Relaxed structures from a DFT study of interstitial Si in Al4Sb3As (P-43m)

They can include metastable forms and reference structures, such as a clean host or a free molecule. Learned potentials proposed many of the starting structures, and made any amorphous part.

A periodic cell (Al24As6Sb18Si, charge +1, atomic moments summing to 0.4 μB), relaxed in r2SCAN+rVV10:
49
Lattice="-6.0351 -6.0351 6.0351 -6.0351 6.0351 6.0351 -6.0351 0 -12.0703" pbc="T T T"
Si -6.035 -0.127 -9.075
Al -7.509 1.394 -7.431
Sb -9.07 -3.005 -6.058
Sb -9.116 3.02 -6.086
As -6.092 -0.013 -5.884
Al -10.666 -4.624 -4.704
Al -10.646 1.422 -4.648
Al -7.549 -1.483 -4.513
Al -4.638 1.457 -4.505
Sb -12.115 2.998 -3.061
Sb -12.11 -3.059 -3.048
Sb -3.072 -0.059 -3.036
Sb -9.149 -0.019 -3.011
Sb -6.117 3.031 -2.996
Al -4.65 -1.489 -1.467
Al -13.57 1.428 -1.453
Al -7.536 1.408 -1.469
Al -10.686 -1.487 -1.433
Al -10.677 4.549 -1.312
Sb -9.129 -3.046 0.021
As -12.137 -0.024 -0.019
As -6.084 -0.027 -0.04
Sb -9.086 2.939 0.03
Al -13.576 -1.486 1.412
Al -7.527 -1.456 1.403
Al -4.626 1.437 1.36
Al -7.526 4.553 1.428
Al -10.693 1.393 1.455
Sb -6.059 -3.012 2.951
Sb -15.143 -0.039 3.02
Sb -9.1 -0.047 2.996
Sb -3.057 -0.018 2.961
Sb -12.141 2.944 3.034
Sb -6.076 2.953 2.964
Al -7.538 -4.578 4.47
Al -7.511 1.392 4.546
Al -4.614 4.557 4.465
Al -4.622 -1.475 4.553
Al -10.68 -1.45 4.586
Al -13.59 1.424 4.637
Sb -9.085 -3.04 5.971
As -12.123 -0.027 6.036
As -6.06 -0.032 6.005
Sb -9.112 2.946 5.965
Al -7.524 4.577 7.301
Al -7.516 -1.487 7.42
Al -10.664 1.413 7.457
Sb -9.05 -0.015 8.996
As -12.101 0.002 11.873

A periodic cell (Al24As6Sb18Si), relaxed in r2SCAN+rVV10 with forces of up to 0.10 eV/Å left:
49
Lattice="-6.0351 -6.0351 6.0351 -6.0351 6.0351 6.0351 -6.0351 0 -12.0703" pbc="T T T"
Al -7.512 1.404 -7.444
Al -10.632 4.548 -7.417
Sb -9.134 -3.047 -6.026
As -6.095 -0.087 -6.023
As -12.074 -0.001 -5.99
Sb -9.059 2.98 -5.993
As -12.072 5.968 -5.96
Al -7.546 -1.512 -4.562
Al -4.625 1.295 -4.556
Al -10.648 -4.623 -4.525
Al -13.483 -1.44 -4.528
Al -10.625 1.423 -4.54
Al -13.553 4.535 -4.548
Sb -6.092 -3.057 -2.963
Sb -3.069 -0.122 -2.957
Sb -9.05 -0.019 -2.971
Sb -12.107 2.972 -2.993
Sb -12.07 -3.04 -2.937
Al -7.526 1.583 -1.505
Al -10.628 -1.428 -1.393
Al -13.585 1.432 -1.44
Al -10.67 4.552 -1.439
Al -4.75 -1.459 -1.285
As -12.115 0.02 0.006
As -5.976 0.356 -0.049
Sb -9.127 2.999 0.031
Sb -9.137 -3.097 0.068
Si -6.396 -3.068 0.384
Al -7.39 -1.129 1.345
Al -13.534 -1.433 1.435
Al -10.666 1.426 1.489
Al -4.525 1.587 1.504
Al -7.516 4.484 1.489
Sb -12.067 -3.039 2.913
Sb -9.078 -0.025 3.045
Sb -3.046 -0.009 3.019
Sb -6.123 -3.075 3.107
Sb -15.099 -0.039 3.059
Sb -6.066 2.997 3.109
Al -10.56 -1.65 4.548
Al -7.508 -4.737 4.632
Al -4.627 -1.429 4.591
Al -7.523 1.416 4.643
Al -13.481 1.308 4.699
As -12.04 -0.302 6.003
Sb -8.925 -3.038 6.058
Sb -9.123 2.965 6.102
Al -10.744 1.297 7.46
Sb -9.1 -0.047 9.078

A periodic cell (Al48As12Sb36Si, charge +1, atomic moments summing to 0.3 μB), relaxed in r2SCAN+rVV10:
97
Lattice="6.0351 12.0703 6.0351 6.0351 6.0351 -12.0703 -6.0351 12.0703 -6.0351" pbc="T T T"
Al 1.313 19.567 -16.648
Sb 0.005 15.103 -15.085
Sb 3.014 18.102 -15.088
Al 4.56 13.539 -13.528
Al 1.401 16.682 -13.481
As 0 12.078 -12.078
As 6.011 12.09 -12.068
Sb 3.004 15.11 -12.071
As -0.038 18.116 -12.056
Sb 3.012 21.116 -12.104
Al 4.504 10.678 -10.663
Al 1.419 13.547 -10.633
Al 4.602 16.644 -10.619
Al -1.484 16.658 -10.613
Al 1.44 19.533 -10.628
Al 4.605 22.72 -10.65
Sb 0.013 9.066 -9.06
Sb 2.998 12.121 -9.052
Sb 6.064 15.075 -9.054
Sb 3.032 18.099 -9.067
Sb 0.021 21.13 -9.062
Sb 6.017 21.124 -9.073
Sb 3.022 24.144 -9.073
Sb 5.87 9.077 -9.049
Sb -0.026 15.098 -9.043
Al 4.507 7.457 -7.462
Al 1.463 10.629 -7.501
Al 7.375 10.638 -7.476
Al -1.439 13.496 -7.479
Al 4.591 13.544 -7.489
Al 1.457 16.662 -7.504
Al 7.491 16.665 -7.486
Al 4.585 19.559 -7.488
Al 1.459 22.706 -7.486
Al 7.463 22.699 -7.502
Al 4.59 25.593 -7.493
As 0.043 18.136 -6.07
Sb 9.032 21.122 -6.062
As 0.002 6.043 -6.028
Sb -3.007 9.073 -6.032
Sb 2.996 9.057 -6.013
As 0.034 12.084 -6.04
As 6 12.1 -6.005
Sb -3.006 15.084 -6.001
Sb 3.036 15.113 -6.05
Sb 9.049 15.071 -6.049
As 6.04 18.11 -6.046
Sb 3.031 21.137 -6.042
Al 1.425 7.493 -4.571
Al -1.41 10.646 -4.626
Al 4.585 10.617 -4.58
Al 1.524 13.5 -4.611
Al 7.475 13.537 -4.58
Al 10.61 16.645 -4.598
Al -1.331 16.674 -4.597
Al 4.598 16.677 -4.588
Al 1.465 19.576 -4.598
Al 7.478 19.561 -4.597
Al 4.596 22.707 -4.593
Sb 0.023 3.021 -2.998
Sb 3.005 6.045 -2.996
Sb -0.019 9.072 -3.01
Sb 3.031 12.046 -2.996
Si -3.021 14.902 -3.031
Sb 0.166 15.113 -3.012
Sb 6.023 15.093 -3.012
Sb -3.013 18.056 -3.018
Sb 3.05 18.149 -3.024
Sb 9.028 18.082 -3.034
Sb -0.011 21.107 -3.027
Sb 3.016 24.137 -3.015
Al 4.602 7.498 -1.464
Al -1.32 13.53 -1.462
Al 1.441 22.68 -1.463
Al 1.428 4.616 -1.42
Al 1.456 10.607 -1.434
Al 4.594 13.519 -1.444
Al 1.541 16.712 -1.411
Al 7.467 16.659 -1.443
Al -1.439 19.539 -1.444
Al 4.61 19.582 -1.441
Sb 3.034 9.036 0.008
As 0.031 12.046 0.026
As 6.044 12.069 0.003
Sb 3.047 15.083 0.026
Sb 9.047 15.083 -0.009
As 0.03 18.121 0
Al 1.453 7.468 1.437
Al 4.59 10.628 1.446
Al 7.487 13.524 1.448
Al 1.459 13.526 1.456
Al 4.608 16.665 1.463
Al 1.467 19.576 1.459
Sb 3.022 12.07 3.015
Sb 3.018 18.101 3.017
Al 4.58 13.526 4.574
As 6.007 12.041 6.006

A periodic cell (Al48As12Sb36Si, charge +2), relaxed in r2SCAN+rVV10:
97
Lattice="6.0351 12.0703 6.0351 6.0351 6.0351 -12.0703 -6.0351 12.0703 -6.0351" pbc="T T T"
Sb 0.005 15.099 -15.093
Al 1.42 16.659 -13.492
As 0.007 12.075 -12.075
Sb 3.02 15.099 -12.074
As -0.012 18.096 -12.055
Sb 3.026 21.126 -12.084
Al 4.584 10.648 -10.657
Al 1.447 13.516 -10.631
Al -1.466 16.636 -10.619
Al 4.598 16.631 -10.606
Al 1.43 19.533 -10.623
Al 4.62 22.723 -10.616
Sb 6.049 9.054 -9.058
Sb 3.027 12.071 -9.058
Sb 0.001 15.087 -9.051
Sb 3.047 18.121 -9.072
Sb 6.038 21.125 -9.056
Sb 3.023 24.145 -9.059
Sb 6.048 15.072 -9.036
Al 4.584 7.454 -7.467
Al 1.459 10.599 -7.51
Al -1.423 13.487 -7.493
Al 4.56 13.538 -7.478
Al 1.474 16.663 -7.521
Al 7.485 16.665 -7.482
Al 4.595 19.564 -7.476
Al 1.46 22.704 -7.479
Al 7.485 22.699 -7.482
Al 4.599 25.591 -7.486
Al 7.405 10.705 -7.404
As 0.023 12.058 -6.055
As 0.068 18.165 -6.103
As 0.002 6.038 -6.036
Sb -3.015 9.063 -6.036
Sb 3.026 9.052 -6.041
As 5.98 12.126 -5.98
Sb -3.014 15.089 -6.029
Sb 3.007 15.115 -6.025
Sb 9.038 15.07 -6.049
As 6.038 18.107 -6.039
Sb 3.035 21.145 -6.037
Sb 9.053 21.12 -6.036
Al -4.674 13.43 -4.679
Al -1.355 16.749 -4.68
Al 1.446 7.479 -4.595
Al -1.416 10.624 -4.621
Al 4.56 10.628 -4.573
Al 1.455 13.496 -4.616
Al 7.485 13.539 -4.561
Al 10.6 16.629 -4.592
Al 4.599 16.667 -4.583
Al 1.484 19.576 -4.592
Al 7.481 19.555 -4.59
Al 4.6 22.708 -4.587
Sb 0.007 3.015 -3.023
Sb 3.021 6.035 -3.015
Sb 0.005 9.064 -3.024
Sb 6.055 9.081 -3.037
Sb -3.013 12.083 -3.02
Sb 3.008 12.086 -2.999
Si -3.005 15.072 -3.035
Sb -0.007 15.091 -3.02
Sb 6.041 15.108 -3.009
Sb -3.011 18.092 -3.021
Sb 3.017 18.106 -3.021
Sb 9.059 18.107 -3.032
Sb -0.005 21.108 -3.04
Sb 6.026 21.115 -3.027
Sb 3.01 24.143 -3.019
Al 1.418 4.616 -1.457
Al -1.464 7.498 -1.473
Al 4.6 7.505 -1.486
Al 1.452 22.665 -1.476
Al 1.474 10.595 -1.447
Al -1.356 13.433 -1.362
Al 4.601 13.529 -1.448
Al 1.459 16.689 -1.421
Al 7.49 16.672 -1.443
Al -1.418 19.558 -1.428
Al 4.59 19.553 -1.444
As -0.012 6.055 -0.017
Sb 3.045 9.039 0.004
As 6.039 12.073 -0.004
Sb 3.02 15.089 -0.006
Sb 9.051 15.082 -0.015
As 0.017 18.123 0.012
As 0.066 12.014 0.056
Al 1.43 7.487 1.42
Al 4.596 10.632 1.444
Al 7.487 13.52 1.438
Al 4.595 16.663 1.442
Al 1.475 13.532 1.468
Al 1.469 19.569 1.462
Sb 3.02 12.062 3.014
Sb 3.02 18.097 3.012
Al 4.569 13.529 4.562
As 5.979 12.01 5.972

A periodic cell (Al48As12Sb36Si), relaxed in r2SCAN+rVV10:
97
Lattice="6.0351 12.0703 6.0351 6.0351 6.0351 -12.0703 -6.0351 12.0703 -6.0351" pbc="T T T"
Al 1.443 19.562 -16.654
Sb 0.013 15.171 -15.159
Sb 3.017 24.141 -15.071
Sb 2.951 18.124 -15.013
Al 4.581 13.475 -13.472
Al 1.4 16.665 -13.466
Al 4.57 19.561 -13.494
Sb 2.978 15.055 -12.062
Sb 2.984 21.12 -12.059
As 6.033 12.038 -12.029
As -0.042 18.11 -12.028
As 6.037 24.175 -12.042
Al 1.323 13.397 -10.771
Al 4.551 10.595 -10.624
Al 7.471 13.509 -10.594
Al -1.473 16.63 -10.609
Al 4.559 16.636 -10.631
Al 1.426 19.55 -10.596
Al 4.573 22.695 -10.643
Sb 3.023 6.065 -9.084
Sb 0.015 9.077 -9.07
Sb -2.98 12.075 -9.058
Sb 2.982 12.063 -9.051
Sb 6.012 21.062 -9.135
Sb 2.954 24.134 -9.128
Sb 6.013 9.049 -9.05
Si -0.002 12.017 -9.049
Sb -0.005 15.053 -9.041
Sb 6.004 15.084 -9.044
Sb 3 18.082 -9.047
Al 7.517 22.659 -7.692
Al 4.551 25.636 -7.687
Al 4.564 7.494 -7.468
Al 7.464 10.621 -7.486
Al 4.535 13.535 -7.468
Al 1.447 16.633 -7.458
Al 7.47 16.663 -7.493
Al 4.576 19.548 -7.497
Al 1.451 22.696 -7.485
Al 1.328 10.739 -7.305
Al -1.333 13.4 -7.318
As 6.037 24.149 -6.422
As 0.039 6.047 -6.077
As 5.996 12.068 -6.062
Sb 9.031 21.152 -6.106
Sb 3.051 27.148 -6.092
Sb -2.971 9.096 -6.006
Sb 2.992 9.074 -6.028
Sb -2.987 15.066 -6.026
Sb 2.984 15.075 -5.973
Sb 9.047 15.103 -6.049
As 0.008 18.107 -6.025
As 6.027 18.112 -6.041
Sb 3.042 21.145 -6.04
As 0.003 12.081 -5.645
Al 4.707 22.81 -4.767
Al 1.459 7.471 -4.58
Al 4.58 10.624 -4.581
Al 7.442 13.527 -4.639
Al -1.446 16.664 -4.574
Al 4.587 16.668 -4.58
Al 10.625 16.713 -4.647
Al 1.469 19.569 -4.592
Al 7.496 19.58 -4.633
Al -1.482 10.589 -4.385
Al 1.484 13.565 -4.374
Sb -2.949 6.054 -3.095
Sb 0.035 3.025 -3.039
Sb 3.014 6.018 -2.996
Sb 6.02 9.057 -3
Sb 6.039 15.09 -3.025
Sb 3.032 18.13 -3.009
Sb 0.025 21.128 -3.009
Sb 0.018 8.981 -2.947
Sb 3.076 12.053 -2.935
Sb -0.016 15.159 -2.927
Al 7.508 16.665 -1.484
Al 1.456 4.569 -1.418
Al 4.583 7.476 -1.433
Al 1.459 10.594 -1.427
Al 4.635 13.525 -1.41
Al 1.464 16.711 -1.402
Al -1.443 19.565 -1.445
Al 4.597 19.587 -1.441
Al 1.482 22.695 -1.441
As 0.017 0.036 -0.045
Sb 3.022 9.036 0.035
As -0.018 12.036 -0.018
As 6.068 12.066 0.03
Sb 3.031 15.092 0
Al 1.449 13.479 1.397
Al 7.532 13.536 1.428
Al 4.644 16.662 1.399
Al 1.468 19.59 1.439
Al 4.602 10.62 1.462
Sb 3.014 12.07 3.007
Al 4.592 13.539 4.548

A periodic cell (Al48As12Sb36Si, charge -2), relaxed in r2SCAN+rVV10:
97
Lattice="6.0351 12.0703 6.0351 6.0351 6.0351 -12.0703 -6.0351 12.0703 -6.0351" pbc="T T T"
Al 1.59 19.753 -16.51
Sb 3.072 18.136 -15.03
Al 1.405 16.651 -13.588
Al 4.557 13.532 -13.545
Sb 2.956 9.129 -12.078
As 6.018 12.106 -12.085
Sb 2.976 15.095 -12.096
As -0.015 18.112 -12.102
Sb 3.003 21.154 -12.084
Al -1.465 16.663 -10.654
Al 1.43 19.564 -10.654
Al 4.575 10.655 -10.643
Al 1.421 13.514 -10.639
Al 4.564 16.643 -10.641
Al 4.556 22.741 -10.63
Sb 2.994 12.082 -9.062
Sb -0.027 15.085 -9.078
Sb 3.008 18.117 -9.08
Sb 6.004 21.158 -9.081
Sb 6.011 9.147 -9.011
Sb 6.032 15.105 -9.046
Sb 2.98 24.154 -9.041
Sb 5.958 27.075 -9.015
Al 4.571 7.489 -7.522
Al 1.415 10.628 -7.497
Al 7.46 10.689 -7.462
Al -1.489 13.524 -7.497
Al 4.569 13.526 -7.498
Al 1.437 16.652 -7.525
Al 7.531 16.682 -7.494
Al 4.582 19.569 -7.504
Al 1.429 22.697 -7.48
Al 7.433 22.738 -7.486
Al 4.592 25.518 -7.431
Sb 2.993 9.052 -6.058
Sb 3.001 15.098 -6.051
Sb -2.98 15.179 -6.056
As 0.02 18.116 -6.086
As 6.036 18.114 -6.063
As -0.035 12.077 -6.048
As 5.986 12.084 -6.016
Sb 9.038 15.08 -5.992
Sb 3.012 21.127 -6.042
As 5.989 24.093 -5.973
Sb 3.017 27.127 -6.043
Si -5.284 11.696 -5.283
Al 1.428 7.479 -4.611
Al -1.523 10.617 -4.63
Al 4.548 10.62 -4.598
Al 1.414 13.53 -4.605
Al 7.452 13.51 -4.602
Al -1.429 16.724 -4.61
Al 4.591 16.664 -4.609
Al 10.729 16.696 -4.641
Al 1.433 19.544 -4.624
Al 7.49 19.552 -4.609
Al 4.542 22.672 -4.525
Sb -0.004 3.096 -3.08
Sb -0.031 9.059 -3.059
Sb 3.03 18.122 -3.059
Sb 9.088 18.095 -3.082
Sb 3.006 6.046 -3.039
Sb 6.018 9.062 -3.033
Sb 2.99 12.085 -3.028
Sb -0.014 15.121 -3.032
Sb 6.03 15.093 -3.027
Sb 0.045 21.113 -3.038
Sb 6.029 21.093 -3.017
Sb 2.953 24.13 -2.982
Al 1.427 4.62 -1.456
Al 4.573 7.488 -1.466
Al 1.427 10.609 -1.474
Al 4.569 13.534 -1.455
Al 7.543 16.638 -1.494
Al 1.444 16.705 -1.481
Al -1.459 19.6 -1.462
Al -1.441 13.539 -1.441
Al 4.638 19.486 -1.444
Al 1.386 22.735 -1.346
As -0.058 12.05 -0.057
Sb 3.051 21.043 -0.082
Sb 3.023 9.07 -0.009
As 6.009 12.078 -0.003
Sb 2.994 15.123 -0.031
As -0.015 18.126 -0.018
As 6.096 18.061 -0.047
Al 1.308 13.568 1.306
Al 1.439 7.507 1.438
Al 4.587 16.704 1.399
Al 1.438 19.586 1.437
Al 4.578 10.645 1.49
Al 7.462 13.516 1.454
Sb 2.815 12.129 2.811
Sb 3.01 6.065 3.012
Sb 2.995 18.11 2.994
Al 4.292 13.739 4.288
As 5.079 11.679 5.076

A periodic cell (Al48As12Sb36Si, charge -1, atomic moments summing to 0.4 μB), relaxed in r2SCAN+rVV10:
97
Lattice="6.0351 12.0703 6.0351 6.0351 6.0351 -12.0703 -6.0351 12.0703 -6.0351" pbc="T T T"
Si 0.709 17.738 -17.339
Sb 3.091 18.134 -15.002
Al 1.422 16.66 -13.551
Al 4.561 13.528 -13.54
Al 4.607 19.591 -13.493
Sb 2.965 9.115 -12.074
As 6.019 12.1 -12.082
Sb 2.993 15.094 -12.086
As -0.017 18.114 -12.088
Sb 2.999 21.161 -12.082
As 6.019 24.157 -12.082
Al 4.579 10.65 -10.638
Al 1.43 13.518 -10.634
Al 7.471 13.54 -10.629
Al -1.465 16.66 -10.645
Al 4.567 16.659 -10.636
Al 1.43 19.571 -10.65
Al 4.549 22.74 -10.625
Al 7.47 25.598 -10.618
Sb 2.998 12.081 -9.059
Sb -0.025 15.082 -9.074
Sb 6.025 15.106 -9.052
Sb 3.001 18.121 -9.075
Sb 6.006 21.165 -9.079
Sb 6.01 9.132 -9.01
Sb 2.979 24.167 -9.044
Sb 5.999 27.058 -8.972
Al 4.572 7.482 -7.514
Al 1.427 10.629 -7.491
Al 7.46 10.687 -7.465
Al -1.477 13.521 -7.492
Al 4.568 13.532 -7.496
Al 1.431 16.655 -7.521
Al 7.499 16.687 -7.5
Al 4.578 19.575 -7.508
Al 1.427 22.699 -7.489
Al 7.435 22.73 -7.48
Al 4.573 25.522 -7.415
Sb 3.001 9.05 -6.056
Sb 3.002 15.107 -6.053
Sb -2.975 15.174 -6.06
As 0.008 18.122 -6.088
As 6.021 18.117 -6.06
As -0.019 12.083 -6.045
As 5.992 12.093 -6.021
Sb 9.025 15.079 -6.022
Sb 3.012 21.135 -6.049
As 5.996 24.103 -5.974
Al 1.432 7.491 -4.607
Al -1.486 10.641 -4.6
Al 4.553 10.627 -4.602
Al 1.425 13.542 -4.602
Al 7.446 13.525 -4.596
Al 10.709 16.585 -4.591
Al -1.425 16.72 -4.607
Al 4.582 16.669 -4.602
Al 1.438 19.547 -4.639
Al 7.488 19.541 -4.61
Al 4.551 22.672 -4.535
Al -4.408 13.72 -4.414
Sb 0.014 3.107 -3.095
Sb 3.02 18.136 -3.051
Sb 9.094 18.083 -3.081
Sb 0.004 21.095 -3.069
Sb 3.007 6.049 -3.041
Sb -0.023 9.06 -3.043
Sb 6.017 9.067 -3.037
Sb 2.995 12.089 -3.032
Sb -0.01 15.124 -3.029
Sb 6.023 15.102 -3.021
Sb 6.041 21.101 -3.021
Sb 2.96 24.128 -2.981
Al 1.432 4.624 -1.453
Al 4.57 7.499 -1.472
Al 1.432 10.624 -1.471
Al 4.564 13.54 -1.456
Al 1.444 16.705 -1.479
Al 7.522 16.655 -1.485
Al 4.615 19.528 -1.452
Al -1.462 19.58 -1.461
Al 1.396 22.656 -1.407
Sb 3.011 9.066 -0.012
As -0.047 12.057 -0.049
As 6.01 12.082 -0.013
Sb 2.992 15.127 -0.03
Sb 9.039 15.071 -0.002
As 6.073 18.098 -0.046
Sb 3.041 21.08 -0.02
Al 1.316 13.576 1.316
Al 7.464 13.51 1.447
Al 4.586 16.707 1.389
Al 4.564 10.649 1.458
Sb 2.821 12.124 2.822
Sb 3.01 6.059 3.007
Sb 3.003 18.099 3.001
Al 4.302 13.762 4.258
As 5.14 11.701 5.106

A periodic cell (Al48As12Sb36Si, charge +2), relaxed in r2SCAN+rVV10 with forces of up to 0.11 eV/Å left:
97
Lattice="6.0351 12.0703 6.0351 6.0351 6.0351 -12.0703 -6.0351 12.0703 -6.0351" pbc="T T T"
Sb 3.016 12.083 -15.085
Sb -0.004 15.108 -15.089
Sb 3.005 18.127 -15.069
Al 1.462 16.646 -13.516
Al 4.588 25.602 -13.509
Sb 3.012 9.072 -12.059
Sb 3.031 15.079 -12.061
Sb 3.018 21.13 -12.068
As 6.036 24.158 -12.064
As 0.049 18.063 -12.021
Al 4.681 10.719 -10.708
Al 1.414 13.533 -10.652
Al -1.448 16.649 -10.611
Al 4.588 16.676 -10.628
Al 1.462 19.573 -10.608
Al 4.59 22.714 -10.624
Al 7.476 25.605 -10.627
Sb 3.014 6.053 -9.053
Sb 0.006 9.073 -9.058
Si 2.969 9.099 -9.066
Sb -3.017 12.083 -9.051
Sb 3.014 12.069 -9.056
Sb 6.019 15.076 -9.068
Sb 3.015 18.106 -9.053
Sb 6.039 21.132 -9.051
Sb 3.018 24.145 -9.051
Sb 6.025 9.068 -9.046
Sb 9.05 12.085 -9.049
Sb 0.003 15.082 -9.04
Sb 9.046 18.122 -9.046
Al 7.495 10.664 -7.455
Al 4.617 13.527 -7.452
Al -1.483 13.554 -7.479
Al 7.482 16.64 -7.509
Al 1.441 16.675 -7.482
Al 4.565 19.576 -7.504
Al 1.444 22.713 -7.481
Al 7.449 22.739 -7.493
Al 4.565 25.619 -7.504
Al 4.664 7.414 -7.409
Al 1.357 10.727 -7.385
As 5.975 18.053 -6.094
As 6.015 24.173 -6.055
Sb 3.013 3.038 -6.038
As -0.014 6.033 -6.015
Sb -3.011 9.058 -6.04
Sb 3.021 9.067 -6.044
As -6.016 12.07 -6.047
As -0.069 12.142 -5.968
As 6.056 12.094 -6.015
Sb -3.032 15.12 -6.021
Sb 3.002 15.078 -6.048
Sb 9.053 15.108 -6.029
As 0.001 18.117 -6.033
Sb 3.018 21.132 -6.031
Al 7.396 19.471 -4.677
Al 1.421 7.476 -4.585
Al -1.482 10.633 -4.567
Al 4.616 10.668 -4.576
Al -4.586 13.512 -4.609
Al 7.5 13.546 -4.569
Al 1.442 13.556 -4.556
Al 4.562 16.641 -4.585
Al -1.442 16.68 -4.581
Al 10.649 16.672 -4.616
Al 1.44 19.571 -4.587
Al 4.574 22.744 -4.623
Sb -0.007 3.023 -3.01
Sb 3.034 6.056 -3.03
Sb 0.009 9.082 -3.028
Sb 6.034 9.059 -3.017
Sb 3.017 12.083 -3.019
Sb -0.002 15.12 -2.998
Sb 6.039 15.106 -3.013
Sb 3.023 18.125 -3.024
Sb -0.008 21.129 -3.017
Al 1.466 4.598 -1.481
Al -1.446 7.514 -1.479
Al 1.453 22.688 -1.465
Al 4.59 7.5 -1.439
Al 1.452 10.641 -1.441
Al -1.439 13.535 -1.443
Al 4.593 13.53 -1.446
Al 1.452 16.688 -1.438
Al 7.453 16.672 -1.421
Al 4.586 19.535 -1.422
As 0.063 6.102 -0.064
Sb 3.036 9.083 0.001
As 0.003 12.081 0.002
As 6.039 12.086 0.002
Sb 3.016 15.094 -0.009
Al 1.477 7.518 1.443
Al 1.449 13.535 1.441
Al 7.477 13.533 1.442
Al 4.598 10.651 1.453
Al 4.567 16.652 1.455
Al 4.609 13.501 4.587

A periodic cell (Al24As6Sb18Si, charge +2), relaxed in r2SCAN+rVV10:
49
Lattice="-6.0351 -6.0351 6.0351 -6.0351 6.0351 6.0351 -6.0351 0 -12.0703" pbc="T T T"
Al -7.522 1.414 -7.548
As -5.997 0.069 -6.133
Sb -9.071 2.98 -6.066
Sb -9.128 -3.056 -6.019
Si -10.743 -4.695 -4.704
Al -7.406 -1.377 -4.726
Al -10.672 1.411 -4.635
Al -4.61 1.466 -4.615
Sb -12.055 -3.053 -3.083
Sb -9.081 -0.047 -3.057
Sb -3.068 -0.043 -3.07
Sb -12.121 2.986 -3.053
Al -9.04 -3.015 -3.015
Sb -6.087 -3.034 -3.039
Sb -6.087 3.013 -3.049
Al -4.638 -1.438 -1.453
Al -13.576 1.421 -1.479
Al -7.494 1.414 -1.469
Al -10.683 4.564 -1.499
Al -10.742 -1.375 -1.379
Sb -9.061 -3.027 -0.057
Sb -9.086 3.008 -0.071
As -6.054 0.001 -0.019
As -12.159 0.066 0.029
Al -13.555 -1.465 1.394
Al -7.475 -1.449 1.409
Al -10.634 1.448 1.419
Al -4.608 1.409 1.448
Al -7.521 4.521 1.436
Sb -6.075 -3.076 2.975
Sb -9.099 -0.052 2.971
Sb -3.05 -0.081 3.003
Sb -15.15 0.019 2.954
Sb -6.085 2.956 2.995
Al -7.53 -4.639 4.535
Al -7.543 1.408 4.543
Al -4.611 4.508 4.531
Al -10.615 -1.523 4.572
Al -4.687 -1.473 4.566
Al -13.434 1.311 4.663
As -6.107 5.929 5.946
Sb -9.058 -3.089 6.025
As -6.085 -0.005 5.991
Sb -9.122 2.972 5.973
As -12.024 -0.13 6.083
Al -7.498 -1.467 7.401
Al -7.553 4.518 7.431
Al -10.623 1.397 7.474
Sb -9.062 -0.072 9.031

A periodic cell (Al24As6Sb18Si), relaxed in r2SCAN+rVV10:
49
Lattice="-6.0351 -6.0351 6.0351 -6.0351 6.0351 6.0351 -6.0351 0 -12.0703" pbc="T T T"
Sb -8.967 0.025 -8.985
Al -7.304 1.364 -7.32
As -6.033 -0.407 -6.058
Sb -9.144 -3.051 -6.027
As -12.062 -0.034 -6.034
Sb -8.993 3.001 -5.999
Al -4.681 1.151 -4.671
Al -10.641 -4.64 -4.568
Al -10.584 1.385 -4.607
Al -7.54 -1.624 -4.534
Al -13.488 -1.467 -4.544
Sb -12.044 2.989 -3.127
Sb -12.014 -3.027 -2.964
Sb -15.059 -0.003 -2.992
Sb -9.028 -0.047 -3.003
Sb -3.004 -0.038 -2.997
Sb -6.044 -3.051 -2.914
Al -13.547 1.584 -1.499
Al -10.545 4.398 -1.515
Al -16.612 -1.452 -1.418
Al -4.568 -1.469 -1.4
Al -7.426 1.362 -1.442
Al -10.667 -1.344 -1.331
As -12.076 0.287 -0.024
Sb -8.935 2.978 0.001
Sb -9.019 -3.042 0.059
As -5.972 -0.012 0.052
Si -11.85 -3.032 0.282
Al -1.445 -1.426 1.44
Al -13.403 -1.319 1.389
Al -7.456 -1.423 1.48
Al -4.523 1.435 1.505
Al -10.587 1.551 1.482
Al -7.43 4.566 1.483
Sb -6.016 -3.019 3.013
Sb -15.08 -0.04 3.025
Sb -9.041 0.027 3.016
Sb -12.039 -3.017 3.076
Sb -5.989 2.999 3.064
Al -7.475 -4.576 4.578
Al -10.567 -1.426 4.608
Al -4.576 -1.43 4.573
Al -13.525 1.366 4.631
Al -7.464 1.441 4.616
As -6.048 6.027 6.017
Sb -9.025 -3.021 6.06
As -12.037 -0.027 6.075
Sb -9.035 2.999 6.064
Al -10.599 1.429 7.507
